| formula | symmetry | method | result |
|---|---|---|---|
| FeZn2Ga | I4/mmm | r2SCAN | absorption cross section per particle volume (C_abs/V) for a small sphere immersed in water, 400 to 700 nm 8.2 μm²/μm³; absorption cross section per particle volume (C_abs/V) for a small sphere immersed in water, 700 to 1350 nm 3.3 μm²/μm³ |
| LiCuIn2Te4 | I-4 | r²SCAN+rVV10 | occupied Te 5s band center relative to the valence band maximum -11.10 eV; number of electrons in occupied 5p states per Te atom 4.5; occupied Te 5p band center relative to the valence band maximum -2.55 eV |